compound, space group, theory, remark, mixing energy relative to KI and LiI in the Fm-3m structure [meV per atom]
cubic K3LiI4, Pm-3m, rSCAN, doubtful: it includes the strain energy of another functional's geometry, 58.44